Calculated properties

crystal  symmetry  functional  result
tetragonal La2CaS4  I-42d, no. 122  r²SCAN  mean Bader charge (Ca) 1.53 e; mean Bader charge (La) 1.91 e; mean Bader charge (S) -1.34 e
Ca2Ir2Zn3Al  Cm  r²SCAN  mean Bader charge (Ca) 1.39 e; mean Bader charge (Ir) -2.13 e; mean Bader charge (Zn) -0.01 e; mean Bader charge (Al) 1.49 e
C14H6F8Si  C2/c  r2SCAN+rVV10  mean Bader charge (Si) 2.93 e; mean Bader charge (C) 0.15 e; mean Bader charge (H) 0.05 e; mean Bader charge (F) -0.67 e
monoclinic Y4AsPS2  P2/m, no. 10  r²SCAN  mean Bader charge (Y) 1.80 e; mean Bader charge (As) -1.93 e; mean Bader charge (P) -2.03 e; mean Bader charge (S) -1.61 e